harmonic transition-state theory on r2SCAN+rVV10//rev-vdW-DF2 run on the reaction MoCp2Cl2* + Al(CH3)3* → MoCp2Cl* + Al(CH3)3Cl* on Mo(110) (remark: the same calculation in rev-vdW-DF2 missed its lab check on barriers; the barrier may be far too high, as the path may not begin at the reactant's lowest pose; DFT didn't follow the whole path) finished: log10 of the forward rate coefficient in s⁻¹ per surface site at 200 °C, for unit coverages of the reactants = 2.1, log10 of the forward rate coefficient in s⁻¹ per surface site at 300 °C, for unit coverages of the reactants = 3.9, log10 of the forward rate coefficient in s⁻¹ per surface site at 400 °C, for unit coverages of the reactants = 5.2
harmonic transition-state theory on optB88-vdW//rev-vdW-DF2 run on dissociation of adsorbed RuOF3 into adsorbed RuF3 and O on Ru(0001) (remark: the same calculation in rev-vdW-DF2 missed its lab check on barriers) finished: lg(k_fwd/s⁻¹) at 200 °C = 8.9, lg(k_fwd/s⁻¹) at 300 °C = 9.6, lg(k_fwd/s⁻¹) at 400 °C = 10.1, base-10 logarithm of the per-site reverse rate constant in s⁻¹ at 300 °C and unit coverages = 2.9
harmonic transition-state theory on RPBE//rev-vdW-DF2 run on CCCCC(a) → CCCC(a) + C(a) on the rhodium (111) surface finished: lg(k_fwd/s⁻¹) at 200 °C = 0.7, lg(k_fwd/s⁻¹) at 300 °C = 2.8, lg(k_fwd/s⁻¹) at 400 °C = 4.3, base-10 logarithm of the per-site reverse rate constant in s⁻¹ at 300 °C and unit coverages = 1.3
harmonic transition-state theory on RPBE//rev-vdW-DF2 run on the reaction OBO* → BO* + O* on Ir(211) (remark: the barrier may be too low, as DFT didn't follow the whole path) finished: lg(k_fwd/s⁻¹) at 200 °C = -1.6, lg(k_fwd/s⁻¹) at 300 °C = 0.8, lg(k_fwd/s⁻¹) at 400 °C = 2.5, base-10 logarithm of the per-site reverse rate constant in s⁻¹ at 300 °C and unit coverages = 5.3